DFT results

Formula & System & Theory & Remark & log10 of the surface diffusion coefficient for mass transport times layer thickness, δD_s in cm³/s, at 100 °C across [010] for the stoichiometric crystal & log10 of the surface diffusion coefficient for mass transport times layer thickness, δD_s in cm³/s, at 300 °C across [010] for the stoichiometric crystal & log10 of the surface diffusion coefficient for mass transport times layer thickness, δD_s in cm³/s, at 400 °C across [010] for the stoichiometric crystal \\
\hline
the Si vacancy on Si-terminated C11b MoSi2(101) & ideal cut, lowest-energy termination & RPBE + transition-state theory with r²SCAN vibrations & the same calculation in r2SCAN missed its lab check on pure metals' adatoms; this ideal face wouldn't be stable in equilibrium; may not be converged with the cell's size & -47.0 & -33.5 & -29.7 \\